First-principles data

According to r2SCAN meta-GGA, K2C8Br in R-3m has a calculated band-gap energy of 0.0 eV.

According to r2SCAN meta-GGA, vacancy-ordered double perovskite Cs2SnCl6 has an incompressibility of 12 GPa.